Simulation summary

formula  space group  case  expt.  theory  remark  result
Ni4TiGeO8  F-43m  +0.75% biaxial strain in the (111) plane  -  PBEsol  -  max. atomic spin moment ms 1.519 μ_B; E(ε) − E(0) 1.021 meV atom⁻¹; average in-plane stress (tensile positive) 2.159 GPa
NbW3Se8  Pmm2  -  -  LAK  doubtful: it includes the strain energy of another functional's geometry  formation energy from the elements -0.57 eV per atom
InAgTe2  P-42_1m, No. 113  -  InAgTe2 (chalcopyrite, I-42d): band gap 0.96 eV  r2SCAN  -  calculated energy band gap 0.00 eV
Sr2Ca2Bi2O  Imm2, No. 44  -  -  r2SCAN  -  modulus of rigidity (Hill average) 26.96 GPa; VRH Young's modulus 65.74 GPa
CdCu3O4  P3m1, No. 156  -  -  PET-OMat-S (machine-learned potential)  -  C44 1.83 GPa; isotropic Poisson ratio (VRH) 0.465
ordered Sn0.25Ge0.5Si0.25O2  Cmm2, No. 35  -  -  HSE06@PBE  -  calculated energy band gap 3.65 eV
CuBr2  P2_1/c, No. 14  -  -  LDA  -  calculated energy band gap 0.00 eV
Ge5C3  P3m1, No. 156  P = 12 GPa  -  r2SCAN  -  V/N 12.6 Å³/atom
ordered Hf2ZrSi0.5Ge0.5O8  P-4m2, No. 115  -  -  MACE-MPA-0+D3(BJ) (machine-learned potential)  -  lowest optical-branch frequency at the BZ center (negative for an imaginary mode) -70.81 cm^-1
C  -  2D form, strained -1.6% along both in-plane axes  -  r2SCAN  without LO-TO splitting  highest phonon wavenumber at q = 0 (without LO–TO splitting) 1693 cm^-1
HfNbO4  P2_1/m, No. 11  -  -  PBEsol  -  electronic density of states near the Fermi level (within about 0.4 eV) 0.351 states/eV per atom
ordered HgSe0.25Te0.75  R3m, No. 160  -  -  MACE-MPA-0+D3(BJ) (machine-learned potential)  -  bulk modulus K 39 GPa